With PBEsol on HSE06 geometries, we obtain for As on N's site next to Fe on Ga's site in wurtzite GaN (P63mc) (charge +1, spin 2, about C3v symmetry, nucleus: Ga with 4 N at 1.94 to 2.00 Å, 4.66 Å from the atom with the most spin) (remark: may be spin-contaminated) a C$_Q$(⁶⁹Ga) of 12.2 MHz and a local spin population from Voronoi analysis of 0.002 electrons.
With PBEsol on HSE06 geometries, we obtain for substitutional Br on the O site (BrO) in monoclinic gallia (charge +2, spin 1/2, on the O site with 3 Ga at a mean 1.91 Å, about C1 symmetry, nucleus: Ga with 5 O at 1.90 to 2.07 Å and 1 Br at 2.49 Å, 3.83 Å from the atom with the most spin) (remark: this charge is never the stable one) a C$_Q$(⁶⁹Ga) of -8.75 MHz and a local spin population from Voronoi analysis of 0.000 electrons.